MoSeTe (Pmn21) was studied in r2SCAN+D3(BJ), where its mean density of states in a window of roughly ±0.4 eV centred on E_F equals 0.277 states/eV per atom.
A neutral Ta vacancy (4-fold site) in pentatantalum trisilicide (Fmmm) (32-atom simulation cell) was studied in LDA, where its mean density of states in a window of roughly ±0.4 eV centred on E_F equals 0.367 states/eV per atom.
A neutral Sb vacancy (site 1 of 2) in AlAuSb4O12 (P2/m) (36-atom simulation cell) was studied in GGA-PBE, where its mean density of states in a window of roughly ±0.4 eV centred on E_F equals 0.185 states/eV per atom.
Within r2SCAN+rVV10, a neutral Te vacancy (site 1 of 7) in GeGa2Sb2Te7 (P3m1) (36-atom simulation cell) (remark: doubtful: the average over energy may be far from the value at the Fermi level itself, and can even change the other way) is found to have a mean density of states in a window of roughly ±0.4 eV centred on E_F of 0.299 states/eV per atom.
A neutral Te-on-Se antisite (next to 6 Sb) in ScSbSe2Te (R3m) (30-atom cell) was studied in PBE+D3(BJ), where its mean density of states in a window of roughly ±0.4 eV centred on E_F equals 0.205 states/eV per atom.
Ag replacing Pd in Al8Pd4Th (C2/m) (1 in every 8 substituted) was studied in optB88-vdW, where its mean density of states in a window of roughly ±0.4 eV centred on E_F equals 0.333 states/eV per atom.
Within r2SCAN+D3(BJ), Cl replacing Te (site 1 of 6) in MoW3S2Te6 (Pm) (with 8.33% chlorine) is found to have a mean density of states in a window of roughly ±0.4 eV centred on E_F of 0.217 states/eV per atom.
Within r²SCAN, Sc2MnAlC (P4/mmm) is found to have a mean density of states in a window of roughly ±0.4 eV centred on E_F of 0.358 states/eV per atom.
PdPtSe4 (P21/c) was studied in GGA-PBEsol, where its mean density of states in a window of roughly ±0.4 eV centred on E_F equals 0.578 states/eV per atom.
A neutral Be vacancy in Ta2Be (I4/mcm) (24-atom simulation cell) was studied in GGA-PBEsol, where its mean density of states in a window of roughly ±0.4 eV centred on E_F equals 0.793 states/eV per atom.
Within GGA-PBE, Y replacing La in Au5Pd5La2 (P-3m1) (1 in every 6 substituted) is found to have a mean density of states in a window of roughly ±0.4 eV centred on E_F of 0.406 states/eV per atom.
Within rSCAN, Ti4CN3 (Pm-3m) is found to have a mean density of states in a window of roughly ±0.4 eV centred on E_F of 0.341 states/eV per atom.
Zr substituting for Ti (site 2 of 4) in Ti7CN6 (R-3m) (14.3% Zr) was studied in GGA-PBEsol, where its mean density of states in a window of roughly ±0.4 eV centred on E_F equals 0.376 states/eV per atom.
Within optB88-vdW, Mo2WTaSe8 (Pmm2) (remark: doubtful) is found to have a mean density of states in a window of roughly ±0.4 eV centred on E_F of 0.274 states/eV per atom.
C replacing N (site 2 of 3) in Nb5HfN6 (P-6m2) (with 16.7% carbon) was studied in r²SCAN, where its mean density of states in a window of roughly ±0.4 eV centred on E_F equals 0.252 states/eV per atom.
Ge replacing Si in CoVZrSi2 (I-4m2) (with 25% germanium) was studied in PW91, where its mean density of states in a window of roughly ±0.4 eV centred on E_F equals 0.812 states/eV per atom, its DOS spin polarization near E_F equals 16.83 %, its net spin magnetization integrated over the cell equals 3.899 Bohr magnetons and its highest spin moment of any atom equals 0.920 Bohr magnetons.
Within PBE+D3, a neutral S interstitial in Ba2Ag2CS (P-6m2) (24-atom cell) is found to have a mean density of states in a window of roughly ±0.4 eV centred on E_F of 0.290 states/eV per atom.
Within GGA-PBEsol, a neutral H interstitial in Co2HfSi2 (I4/mmm) (25-atom cell) is found to have a mean density of states in a window of roughly ±0.4 eV centred on E_F of 0.532 states/eV per atom.
NaTi2O4 (Fd-3m) was studied in AM05, where its mean density of states in a window of roughly ±0.4 eV centred on E_F equals 0.331 states/eV per atom.
PtSeS (P3m1) was studied in r2SCAN+rVV10, where its mean density of states in a window of roughly ±0.4 eV centred on E_F equals 0.090 states/eV per atom.
Within GGA-PBE, a neutral Nb vacancy in niobium hemicarbide (P-3m1) (27-atom simulation cell) is found to have a mean density of states in a window of roughly ±0.4 eV centred on E_F of 0.554 states/eV per atom.
Within r²SCAN, ThGeTe (I4/mmm) (remark: doubtful) is found to have a mean density of states in a window of roughly ±0.4 eV centred on E_F of 0.202 states/eV per atom.
S replacing C (next to 6 Hf) in Ta3Hf2C5 (C2/m) (1 in every 15 substituted) was studied in GGA-PBEsol, where its mean density of states in a window of roughly ±0.4 eV centred on E_F equals 0.269 states/eV per atom.
Within LDA, Ir3CrSi4 (R3) is found to have a mean density of states in a window of roughly ±0.4 eV centred on E_F of 0.582 states/eV per atom, a DOS spin polarization near E_F of 3.30 % and a highest spin moment of any atom of 0.432 Bohr magnetons.